HISS run on missing O atom near the interface of amorphous SiO2 with amorphous InGaZnO4, atomistic model 2, a-InGaZnO4 side, 4.2 Å from interface 1, site with 3 Ga nearest neighbors (remark: one site in one model; the glass itself may hold the carrier; includes a wider rearrangement of the stack; not converged with the cell's size; a lower structure may be missing; the same calculation in HSE06 missed its lab check) finished: transition level above valence band of amorphous InGaZnO4 (+2/0) = 3.45 eV